Computed values

We ran LDA on MgZnO2 [P-6m2] (+3% biaxial strain in the (10-10) plane) and found that its strain-induced change in total energy is 10.17 meV atom⁻¹ and its mean in-plane stress (negative in compression) is 5.029 GPa. We ran LDA on CaGeZn3 [I4mm] (remark: doubtful: it includes the strain energy of another functional's geometry) and found that its formation energy from the elements is -0.35 eV/atom. We ran EAM (force field) on Ni2PdPt [Cmmm] and found that its volume is 12.7 Å^3/atom. We ran r2SCAN on MgCdZnTe3 [Imm2] and found that its calculated energy gap is 1.79 eV. When Fe5W3 [P4/mmm] is calculated with HSE06, the D(E) averaged from about 0.2 eV below to about 0.2 eV above EF is 0.286 states/eV per atom, the spin polarization around the Fermi energy is 21.70 % and the maximum local spin moment is 2.923 Bohr magnetons. When Ta4Ti [R-3m] is calculated with PET-OMat-S (machine-learned potential), the lowest ω_opt(Γ) (< 0 if imaginary) is 73.03 cm⁻¹. We ran HISS on Sn6SiO8 [F-43m] (at 10 GPa) and found that its calculated energy gap is 1.42 eV. When Mg4S2SeTe [I-42m] is calculated with HSE06, the calculated energy gap is 3.12 eV. We ran HSE06+D3(BJ) on Sb3ScSe4Te2 [Pm] and found that its formation energy from the elements is -0.58 eV/atom. We ran LAK on As3GaIn4P2 [Imm2] (biaxial ε∥ = +1%, (001) plane) and found that its calculated Eg^dir is 0.916 eV. When N3PZn2 [Cmc21] (biaxial ε∥ = -2%, (010) plane) is calculated with r2SCAN, the volume is 10.2 Å^3/atom. When C2HfZr [P4/mmm] is calculated with PBEsol, the polycrystalline longitudinal sound velocity is 7.059 km s⁻¹, the shear sound speed (polycrystalline) is 4.304 km s⁻¹ and the ΘD (elastic) is 610.4 K. When LiNiScSi [F-43m] (biaxial ε∥ = +1.2%, (001) plane) is calculated with Hartree-Fock (remark: without LO-TO splitting), the top zone-centre optical mode is 430 cm⁻¹. We ran MACE-MPA-0 (machine-learned potential) on GeHf2O8Zr [I-4] and found that its volume is 11.1 Å^3/atom. When GeN4SiZn2 [I-42m] is calculated with PET-OMat-S (machine-learned potential), the volume is 11.1 Å^3/atom. We ran r2SCAN-L on HfO4Zr [Cmmm] (biaxial ε∥ = +1%, (100) plane) and found that its strain-induced change in total energy is 3.823 meV atom⁻¹ and its mean in-plane stress (negative in compression) is 5.338 GPa.